Simulation summary

Q: What does DFT (r2SCAN) give for PtPd2Cu9 [P4/mmm, no. 123]?
A: The lattice parameter a is 3.681 Å, the cell length c is 11.04 Å, the crystal density is 10.88 g/cc and the average nearest-neighbor distance is 2.601 Å.

Q: What does DFT (r2SCAN) give for Ni2Au3CuSn6 [P-31c, no. 163] (at 12 gigapascals)?
A: The lattice parameter a is 6.966 Å, the cell length c is 10.36 Å, the crystal density is 11.32 g/cc, the average nearest-neighbor distance is 2.556 Å, the smallest first-neighbour distance of tin is 2.550 Å and the d_max from Sn to its first coordination shell is 2.773 Å.

Q: What does DFT (r2SCAN) give for SrCaCu2As2 [P-3m1]?
A: The lattice parameter a is 4.207 Å, the cell length c is 8.254 Å, the crystal density is 5.312 g/cc and the average nearest-neighbor distance is 2.678 Å.

Task: estimate the DFT (r2SCAN) result for Pd5AuSn3 [P63/mcm, no. 193].
Answer: lattice parameter a 7.959 Å, cell length c 5.628 Å, crystal density 11.67 g/cc, average nearest-neighbor distance 2.692 Å, smallest first-neighbour distance of palladium 2.635 Å and d_max from Pd to its first coordination shell 3.122 Å